α-aluminium oxide, point defect O_{i}, charge -1, spin 1/2, about C2 symmetry, nucleus: Al with 6 O at 1.86 to 1.99 Å, 2.78 Å from the atom with the most spin, mean of 2 alike / PBEsol on HSE06 geometries (remark: this charge is never the stable one; the isotropic part lacks core polarization) / isotropic ²⁷Al hyperfine coupling a -0.56 MHz / axial ²⁷Al hyperfine coupling b (A∥ = a + 2b) 0.52 MHz